Calculated properties

formula	space group	functional	remark	result
Au$_{3}$Al$_{2}$GaSe$_{6}$	No. 12	GGA-PBEsol	doubtful	harmonic average of the effective mass of holes over crystal directions 0.476 mₑ
CsAgCdO2	C2/m	r2SCAN+rVV10	-	harmonic average of the effective mass of holes over crystal directions 1.485 mₑ
Cs4Mg2SnSi	Amm2	SCAN	-	harmonic average of the effective mass of holes over crystal directions 0.923 mₑ
Cd$_{7}$S$_{2}$Se$_{2}$Te$_{3}$	No. 160	r²SCAN	-	harmonic average of the effective mass of holes over crystal directions 0.281 mₑ
Mg$_{2}$LaNbO$_{6}$	No. 87	r2SCAN+rVV10	doubtful	harmonic average of the effective mass of holes over crystal directions 1.368 mₑ
YAlO$_{3}$	No. 155	GGA-PBEsol	doubtful	harmonic average of the effective mass of holes over crystal directions 1.685 mₑ
CsRb$_{4}$I$_{2}$Cl$_{3}$	No. 71	r²SCAN	doubtful	harmonic average of the effective mass of holes over crystal directions 1.590 mₑ
MgHgZnS$_{3}$	No. 44	PBEsol+D3	-	harmonic average of the effective mass of holes over crystal directions 0.362 mₑ
K$_{2}$ZnSiS$_{4}$	No. 82	GGA-PBEsol	-	harmonic average of the effective mass of holes over crystal directions 1.046 mₑ; Voigt–Reuss–Hill shear modulus 13.86 GPa; modulus of elasticity (Hill average) 36.54 GPa; elastic stiffness c11 76.33 GPa; elastic stiffness c12 27.59 GPa
Rb2TlInTe2	Pm	GGA-PBEsol	-	harmonic average of the effective mass of holes over crystal directions 0.701 mₑ; Voigt–Reuss–Hill shear modulus 6.08 GPa; modulus of elasticity (Hill average) 16.07 GPa; highest phonon frequency at q = 0 for the cell used in the calculation 126.6 cm-1; Poisson's ratio (Hill) 0.322; longitudinal wave velocity of the polycrystalline aggregate 2.131 km s⁻¹
LaScF$_{6}$	No. 225	r²SCAN	doubtful	harmonic average of the effective mass of holes over crystal directions 6.351 mₑ
Sr$_{2}$TiPtO$_{6}$	No. 87	SCAN+rVV10	doubtful	harmonic average of the effective mass of holes over crystal directions 1.674 mₑ
Mg$_{3}$Cd$_{2}$ZnS$_{6}$	No. 156	optB86b-vdW	-	harmonic average of the effective mass of holes over crystal directions 0.586 mₑ
Cs$_{2}$SiGeH$_{6}$	No. 6	r²SCAN	-	harmonic average of the effective mass of holes over crystal directions 1.154 mₑ
Hf$_{2}$PtNiGe$_{2}$	No. 115	TASK	-	harmonic average of the effective mass of holes over crystal directions 0.362 mₑ
InRhF$_{6}$	No. 148	rev-vdW-DF2	doubtful	harmonic average of the effective mass of holes over crystal directions 6.195 mₑ
SrGaAs	P3m1	GGA-PBEsol	doubtful: the gap is so narrow that the bands may be inverted	harmonic average of the effective mass of holes over crystal directions 0.266 mₑ
ordered ZnTe$_{0.875}$S$_{0.125}$	No. 156	r²SCAN	-	harmonic average of the effective mass of holes over crystal directions 0.286 mₑ; highest phonon frequency at q = 0 for the cell used in the calculation 274.6 cm-1; E$_{mix}$ (ref. ZnS and ZnTe, both P63mc) 23.02 meV atom⁻¹
SrCaSn$_{2}$Te$_{2}$S$_{2}$	No. 10	vdW-DF2	-	harmonic average of the effective mass of holes over crystal directions 0.309 mₑ
Al2Ga2TeSe2S	Pm	rev-vdW-DF2	-	harmonic average of the effective mass of holes over crystal directions 0.398 mₑ
Cd$_{4}$PbS$_{5}$	No. 160	WC	-	harmonic average of the effective mass of holes over crystal directions 1.141 mₑ
CaSnTe$_{2}$	No. 166	DFT-LDA	-	harmonic average of the effective mass of holes over crystal directions 0.169 mₑ
BaMnZnF$_{6}$	No. 149	LDA+U	doubtful	harmonic average of the effective mass of holes over crystal directions 7.048 mₑ
Ga$_{4}$C$_{2}$SSe	No. 82	GGA-PBEsol	-	harmonic average of the effective mass of holes over crystal directions 0.286 mₑ; Voigt–Reuss–Hill shear modulus 63.04 GPa; modulus of elasticity (Hill average) 158.3 GPa; elastic stiffness c11 168.2 GPa; elastic stiffness c12 73.63 GPa
N$_{2}$IBrCl$_{2}$	No. 2	r2SCAN+D4	doubtful	harmonic average of the effective mass of holes over crystal directions 1.441 mₑ
Li$_{2}$MgZnH$_{6}$	No. 146	r2SCAN+D3(BJ)	-	harmonic average of the effective mass of holes over crystal directions 1.766 mₑ; highest phonon frequency at q = 0 for the cell used in the calculation 1501 cm-1
Cs$_{2}$HfBrI$_{5}$	No. 107	AM05	doubtful	harmonic average of the effective mass of holes over crystal directions 0.848 mₑ
Na2BaSiS4	I-42m	vdW-DF-C09	-	harmonic average of the effective mass of holes over crystal directions 1.224 mₑ
ZnThBr$_{6}$	No. 12	optB86b-vdW	-	harmonic average of the effective mass of holes over crystal directions 1.545 mₑ
BaMoO4	Cmcm	DFT-LDA	doubtful	harmonic average of the effective mass of holes over crystal directions 5.834 mₑ
Y2In2AlN5	R-3m	LMBJ	-	harmonic average of the effective mass of holes over crystal directions 0.731 mₑ
Ba$_{2}$HgTe$_{2}$F$_{2}$	No. 115	GGA-PBEsol	-	harmonic average of the effective mass of holes over crystal directions 0.502 mₑ; Voigt–Reuss–Hill shear modulus 19.63 GPa; modulus of elasticity (Hill average) 51.00 GPa; elastic stiffness c11 81.33 GPa; elastic stiffness c12 25.22 GPa